DFT results

Within rev-vdW-DF2//r²SCAN+rVV10, the reaction SiH2Cl2 → SiH2Cl* + Cl* (opening one of the surface's Si-Ge bonds) on Si0.5Ge0.5(100)-(2×1):Cl (1 Cl per dimer atom) (A = 1.22 nm² per cell) (remark: r2SCAN+rVV10 missed its lab check on barriers; a lower path may exist; one random arrangement of the alloy) is found to have an activation barrier (from the adsorbed state) of 2.22 eV and a transition-state energy (relative to the separated reactants) of 1.99 eV. Within optB88-vdW on rev-vdW-DF2 geometries, an ordered monolayer of the phosphonic acid C6H6F9O3P (R-PO(OH)2 → RPO3H* + ½ H2, R = 1H,1H,2H,2H-perfluorohexyl) on bare W(110) (3.54 molecules per nm², 1 per cell) (remark: not checked against measurements) is found to have a reaction energy per molecule (from the uncoated surface and the gas, negative if favourable) of -3.28 eV. Within rev-vdW-DF2, the reaction SiClF2* → SiClF* + F* on Si-terminated C49-TiSi2(021) (axes a < c < b) is found to have a F-Si distance in the transition state (breaking bond) of 2.14 Å, a magnitude of the transition state's imaginary frequency (rigid slab) of 80 cm-1, a net Bader charge on the adsorbate in the transition state of -0.90 e and a zero-point correction to the forward barrier of -0.04 eV. Within ωB97M-V/SMD//B3LYP-D4, the aqueous cleavage of the Si-O bond of SiH(SiH3)2-OH (a cluster model of silicon) by HF2⁻ (3 further explicit waters, etchant at 1 mol/L, associative path) (remark: this method missed its lab check) is found to have a Gibbs energy barrier at 25 °C (largest rise from the reactants or any minimum reached first) of 51.3 kJ/mol, a log10 of the Eyring rate per bond in s⁻¹ (25 °C, 1 mol/L of etchant) of 3.8 and a log10 of the second-order Eyring rate constant per bond in L mol⁻¹ s⁻¹ (25 °C, dilute limit) of 3.8. gaseous MoO2Cl2(SMe2) (name: dichloro(dimethyl sulfide)dioxomolybdenum) was studied in binary-encounter-Bethe (BEB) theory on Hartree-Fock orbitals with an ωB97M-V threshold (remark: not checked against measurements; Hartree-Fock's electronic state may differ from DFT's), where its total electron-impact ionization cross section at 12 eV equals 0.281 Å², its total electron-impact ionization cross section at 15 eV equals 1.84 Å², its total electron-impact ionization cross section at 20 eV equals 6.18 Å², its total electron-impact ionization cross section at 30 eV equals 12.9 Å², its total electron-impact ionization cross section at 50 eV equals 18.8 Å² and its total electron-impact ionization cross section at 70 eV equals 20.4 Å². the gas-phase reaction CoCp(CO)2 + Si(CH3)(OSiH3)3 → Co(CH3)(CO)2 + Si(OSiH3)3(cyclo[CHCHCHCHCH]) (second reactant: a molecular model of a methyl; surface modeled: a low-k organosilicate) was studied in r²SCAN-D4//ωB97X-D3(BJ) (remark: not checked against measurements), where its reaction enthalpy at 298 K equals 259.5 kJ/mol. the gas-phase reaction cyclo[C(CH(CH3)2)CH2CH2C(CH3)CHCH] → cyclo[C(CH3)CH2CH2C(CHCH3)CHCH] + CH3 was studied in ωB97M(2)//PBE0-D3(BJ), where its reaction enthalpy at 298 K equals 291.4 kJ/mol. Within DFT (r2SCAN), an O vacancy with added F near the interface of SiO2 on the polar faces of 4H-SiC (0.9 Å into the amorphous SiO2 from interface 1, the Si face, (0001), of 4H-SiC against SiO2) (remark: one site in one model; not checked against measurements) is found to have a binding energy (positive if bound) relative to a free F atom (charge +1 before and after) of 7.04 eV, a binding energy (positive if bound) relative to a free F atom (charge 0 before and after) of 4.14 eV, a binding energy (positive if bound) relative to a free F atom (Fermi level at the VBM of 4H-SiC) of 6.47 eV and a binding energy (positive if bound) relative to a free F atom (Fermi level at mid-gap of 4H-SiC) of 5.17 eV.